First-principles data

r2SCAN predicts that La2Pd2Tl (P4/mbm, No. 127) (external pressure of 1.5 GPa) (remark: doubtful) has a density of states N(E) averaged over approximately E_F ± 0.2 eV of 0.505 states/eV per atom.
HSE06 gives NbCo2Si (Fm-3m, No. 225) a density of states N(E) averaged over approximately E_F ± 0.2 eV of 0.220 states/eV per atom, a spin polarization P close to the Fermi level of 86.33 % and a maximum local spin moment of 1.536 μB.
PBEsol predicts that MgNb2C (R3m, No. 160) has a bulk modulus B of 129 GPa.
PBEsol gives Co9ZnGa2 (P4/mmm, No. 123) a density of states N(E) averaged over approximately E_F ± 0.4 eV of 1.444 states/eV per atom, a spin polarization P close to the Fermi level of -73.40 % and a maximum local spin moment of 1.548 μB.
PBEsol predicts that CrMn2Pd (Fm-3m, No. 225) (lattice parameters set to CrMn2Ni values) (remark: doubtful) has a maximum local spin moment of 2.525 μB.
r2SCAN gives Ti8Pt (I4/mmm, No. 139) a density of states N(E) averaged over approximately E_F ± 0.2 eV of 1.661 states/eV per atom.
optB88-vdW gives CeIrAl4Ga2 (P4/mmm, No. 123) (shear strain of +2.25% between the [110] and [001] directions) a density of states N(E) averaged over approximately E_F ± 0.2 eV of 0.998 states/eV per atom.
HSE06@PBE gives BaSrZr2O6 (Amm2) (+2% biaxial strain in the (100) plane) a calculated smallest direct gap of 5.586 eV.